With r2SCAN+rVV10, we obtain for L12 Ag3Au an elongation of the equilibrium crystal shape of 1, a flatness of the Wulff construction of 1, a Wulff area fraction of the main facet family of 48 %, a weighted surface energy γ̄ (Wulff shape) of 1.284 J/m², a formation energy of a 5-nanometer particle of 0.113 eV atom⁻¹ and an equilibrium crystal shape (ECS) sphericity Ψ of 0.95.
Calculations on the (11-20) surface plane of ErMo6S8 (R-3, #148) with r²SCAN yield an E_surf of 0.6 J/m².
With r2SCAN+U, we obtain for Zn3CoFe8O16 (R3m, #160) a K0 of 185 GPa.
With r2SCAN+rVV10, we obtain for the (-111) surface of Ga3Re(NO2)4(NO3)16 (P1) (remark: perhaps lowered by a distortion) an E_surf of 0.5 J/m².
With r²SCAN, we obtain for the Vac(N) (q = 0) defect in KNa2BN2 (I4/mmm, #139) a net magnetic moment of the vacancy supercell relative to the pristine supercell of 1 μB.
Calculations on the (100) surface plane of wakefieldite (yttrium orthovanadate) with r²SCAN yield a H adsorption energy at an anion site of 0.24 eV.
With r²SCAN, we obtain for Rh2Pt7 (P-31m, #162) a maximum local magnetic moment of 1.08 μB, a saturation magnetic polarisation Js of 0.43 T, a magnitude of the spin polarization at the Fermi level of 1 % and an energy of the lowest non-ferromagnetic order relative to the ferromagnetic state of 14 meV per magnetic atom.
Calculations on the (10-11) surface plane of ZrBeSi (P6_3/mmc, #194) with r²SCAN yield an E_surf of 2.3 J/m².
With r²SCAN, we obtain for the (011) surface plane of Ag2VO2(AsO4) (P-1, #2) an E_surf of 0.3 J/m².
Calculations on Sr26CaO27 (Fm-3m, #225) with r2SCAN0 yield an E_form of -3.0 eV atom⁻¹.
With r²SCAN, we obtain for Sr3In2O6 (I4/mmm, #139) a volume of 16 A^3/atom.
Calculations on the (310) surface plane of A15 Nb3Ir with r2SCAN+rVV10 yield an electron work function of 4.2 eV.